Simulation summary

Q: What does HSE06-D3(BJ)//r2SCAN+rVV10 with a ωB97M-V cluster correction give for the reaction Sn-O-H* + ZrCl4 → Sn-O-ZrCl3* + HCl (next cycle's ligand exchange; following O-H* + SnCl4 → O-SnCl3* + HCl and then O-SnCl3* + H2O → O-SnCl2(OH)* + HCl and then O-SnCl2(OH)* + H2O → O-SnCl(OH)2* + HCl and then O-SnCl(OH)2* + H2O → O-Sn(OH)3* + HCl; the grafted Sn is bonded to one O and one OH of the surface) on α-cristobalite SiO₂(101) surface with 4.9 single silanol groups/nm² (in-plane supercell area of 1.63 nm²) (remark: r2SCAN+rVV10 missed its lab check on barriers; a lower path may exist; the starting surface has a lower form)?
A: The reaction barrier with respect to the adsorbed initial state is 1.02 eV, the relative energy of the TS (separated reactants = 0) is -0.96 eV, the Ea,rev (from adsorbed products) is 0.05 eV and the effective barrier with desorption included (largest climb from any state to a later one along the reaction path) is 1.40 eV.

Task: estimate the RPBE//r2SCAN+rVV10 result for the reaction GeH3C4H9(g) → GeH2C4H9* + H* (dissociative adsorption) at the two atoms of one dimer (bare Ge and bare Ge) on clean Ge(001)-2×1 (2.56 nm² cell) (remark: r2SCAN+rVV10 missed its lab check on barriers).
Answer: energy barrier measured from the adsorbed state 0.57 eV, saddle-point energy relative to the separated reactants 0.76 eV, reverse barrier height Eb,rev 1.51 eV and overall energy barrier (largest rise from any state to a later one) 0.76 eV

Q: What does rev-vdW-DF2//r2SCAN+rVV10 give for the reaction Ge2H6(g) → Ge2H5* + H* (dissociative adsorption) at the two atoms of the upper terrace's last dimer (bare Si and bare Si) on otherwise H-terminated Si(001)-(2×1) with rebonded SB steps (A = 4.73 nm² per surface cell) (remark: r2SCAN+rVV10 missed its lab check on barriers)?
A: The energy barrier measured from the adsorbed state is 0.18 eV, the saddle-point energy relative to the separated reactants is -0.22 eV, the reverse barrier height Eb,rev is 2.17 eV and the overall energy barrier (largest rise from any state to a later one) is 0.18 eV.